First-principles data

compound & space group & system & method & result \\
\hline
Y2In3GaP6 & Pmm2 & at 4 GPa & DFT (LDA) & density of states within about 0.4 eV of the Fermi level 0.335 states/eV per atom \\
Li2NiCo3O8 & R3m & at 1.5 GPa & DFT (PBE) & density of states within about 0.4 eV of the Fermi level 0.570 states/eV per atom; spin polarisation near the Fermi level 19.06 %; largest spin moment on one atom 1.507 μB \\